DFT results

Compound, System, Theory, Remark, Result
HCOOH* → CHOH* + O* on Ru(101̄5) with 2.2 trimethylenemethane units per nm² preadsorbed, "1.35 nm² cell, tmm: trimethylenemethane", harmonic transition-state theory on optB88-vdW//rev-vdW-DF2, the same calculation in rev-vdW-DF2 missed its lab check on clean surfaces' barriers; the layer has a lower arrangement that the search missed; counts from the reactant's rearranged layer; the search may have missed a lower arrangement of the layer; any barrier to entering the layer is left out, "log10 of the reaction probability per collision from the gas (300 °C, if the layer doesn't block it) -0.2"
reaction IrCp(CO)2* → IrCp(CO)* + CO* on Ir(211) precovered with 7.7 O per nm², slab cell with a surface area of 1.82 nm², harmonic transition-state theory on optB88-vdW//rev-vdW-DF2, "the same calculation in rev-vdW-DF2 missed its lab check on clean surfaces' barriers; may be too fast, as any rise to the separated fragments isn't counted", "log10 of the reaction probability per collision from the gas (300 °C, if the layer doesn't block it) 0.0"
the reaction RhCl(PF3)2* → RhCl(PF3)* + PF3* on Rh(211) precovered with 5.6 Al per nm², 1.78 nm² cell, harmonic transition-state theory on RPBE//rev-vdW-DF2, "may be too fast, as any rise to the separated fragments isn't counted", log10 of the reaction probability per collision from the gas (300 °C) 0.0
surface reaction Mo(C₆H₆)₂(ads) → Mo(C₆H₆)(ads) + C₆H₆(ads) on NH-covered Mo(110) (9.1 NH per nm²), slab cell with a surface area of 1.75 nm², harmonic transition-state theory on optB88-vdW//rev-vdW-DF2, "the same calculation in rev-vdW-DF2 missed its lab check on clean surfaces' barriers; the layer has a lower arrangement that the search missed; the barrier may be too high, as the path starts above the reactants' lowest state; the saddle has no imaginary mode on a rigid slab; any barrier to entering the layer is left out; DFT didn't follow the whole path; may be too fast, as any rise to the separated fragments isn't counted", "log10 of the reaction probability per collision from the gas (300 °C, if the layer doesn't block it) -3.7"